{"compound": "CsRbV2N4", "space_group": "F-43m", "method": "TM", "volume [Å³ per atom]": 17.9}
{"compound": "AgGaZn₂", "space_group": "R3m", "system": "+1.12% shear deformation between [11̄00] and [112̄0]", "method": "PET-MAD-S 1.6 (machine-learned potential)", "remark": "without LO-TO splitting", "highest zone-center phonon [cm⁻¹]": 209}